Calculated properties

* HfNi4Hg in F-43m, No. 216: r2SCAN density 12.89 g/cm³, mean distance to the nearest neighbour 2.545 Å, lattice constant a 6.814 Å, mean distance from the Hg site to its 16 nearest neighbours 2.856 Å
* Zn2MgSi2O7 in P-421m: PBEsol density 3.757 g/cm³, mean distance to the nearest neighbour 1.699 Å, lattice constant a 7.612 Å, lattice constant c 4.930 Å, mean distance from the Zn site to its 8 nearest neighbours 2.456 Å
* BaLi4P2 in R-3m: HSE06 density 2.845 g/cm³, mean distance to the nearest neighbour 2.639 Å, lattice constant a 4.335 Å, lattice constant c 24.43 Å, mean distance from the P site to its 7 nearest neighbours 2.620 Å
* Au3Ga3S3Te2Se in Cm, No. 8: PBEsol density 7.083 g/cm³, mean distance to the nearest neighbour 2.414 Å, lattice constant a 6.861 Å, lattice constant b 11.86 Å, lattice constant c 7.512 Å, β of the conventional cell 109.2 °
* MnAu3In in P2_1/m, No. 11: r2SCAN density 14.13 g/cm³, mean distance to the nearest neighbour 2.819 Å, lattice constant a 4.967 Å, lattice constant b 4.893 Å, lattice constant c 7.747 Å, β of the conventional cell 108.2 °
* CrIr4 in I4/m, No. 87: PBEsol density 20.14 g/cm³, mean distance to the nearest neighbour 2.638 Å, lattice constant a 5.989 Å, lattice constant c 3.774 Å, mean distance from the Ir site to its 12 nearest neighbours 2.679 Å
* BaNbSbO6 in P312: r2SCAN density 5.234 g/cm³, mean distance to the nearest neighbour 2.074 Å, lattice constant a 5.371 Å, lattice constant c 5.690 Å, mean distance from the Nb site to its 6 nearest neighbours 1.999 Å
* BaPbSnBiO6 in F-43m: r2SCAN density 8.388 g/cm³, mean distance to the nearest neighbour 2.255 Å, lattice constant a 8.473 Å, mean distance from the Pb site to its 12 nearest neighbours 2.996 Å
* Lu2ScAgO6 in P-1, No. 2: r2SCAN density 8.023 g/cm³, mean distance to the nearest neighbour 2.081 Å, lattice constant a 3.378 Å, lattice constant b 5.397 Å, lattice constant c 6.964 Å, mean distance from the Ag site to its 4 nearest neighbours 1.999 Å
* HfAuSi2 in P4/nmm, No. 129: r2SCAN density 10.69 g/cm³, mean distance to the nearest neighbour 2.710 Å, lattice constant a 3.817 Å, lattice constant c 9.202 Å, mean distance from the Au site to its 8 nearest neighbours 2.690 Å
* Ta5Co in P4/mmm, No. 123: r2SCAN density 15.94 g/cm³, mean distance to the nearest neighbour 2.771 Å, lattice constant a 3.211 Å, lattice constant c 9.737 Å, mean distance from the Co site to its 8 nearest neighbours 2.706 Å
* SiS2 in C2: PBEsol density 1.874 g/cm³, mean distance to the nearest neighbour 2.132 Å, lattice constant a 8.449 Å, lattice constant b 14.85 Å, lattice constant c 5.717 Å, β of the conventional cell 114.4 ° [measured: SiS2 (orthorhombic, Ibam): density = 2.02 g/cm³]
* FePd2PtNi4 in Pm, No. 6: r2SCAN density 11.52 g/cm³, mean distance to the nearest neighbour 2.546 Å, lattice constant a 5.193 Å, lattice constant b 7.478 Å, lattice constant c 8.098 Å, β of the conventional cell 106.2 °
* antimony trichloride (SbCl3) in P-31m, No. 162: r2SCAN+rVV10 density 3.236 g/cm³, mean distance to the nearest neighbour 2.670 Å, lattice constant a 6.712 Å, lattice constant c 5.999 Å, mean distance from the Cl site to its 2 nearest neighbours 2.670 Å [measured: SbCl3 (orthorhombic, Pnma): density = 3.14 g/cm³ (298 K)]
* TiNbNi2Cd2 in P-3m1, No. 164: r2SCAN density 8.669 g/cm³, mean distance to the nearest neighbour 2.615 Å, lattice constant a 4.493 Å, lattice constant c 5.292 Å, mean distance from the Cd site to its 11 nearest neighbours 2.779 Å
* Rb2MgCdF6 in Fm-3m, No. 225, biaxial ε∥ = -1%, (001) plane: HSE06 density 4.605 g/cm³, mean distance to the nearest neighbour 2.217 Å, shortest distance from Rb to its first shell of neighbours 2.981 Å, longest distance from Rb to its first shell of neighbours 3.006 Å, strain normal to the (001) plane 0.669 %